When RuTa2Zr in P4mm is calculated with PET-OMAD-S (machine-learned potential), the lowest optical phonon at the zone centre (negative if imaginary) is 110.5 cm⁻¹.
When Ga2Au2ScCa in P-3m1 (at 8 GPa) is calculated with r2SCAN, the lowest optical phonon at the zone centre (negative if imaginary) is 77.70 cm⁻¹.
We ran r²SCAN+D3(BJ) on Zr2HfS3Se3 in P3m1 and found that its formation energy is -1.7 eV per atom.
We ran HSE06 on NiZn3Ru4P4 in P-43m and found that its formation energy is -0.2 eV per atom.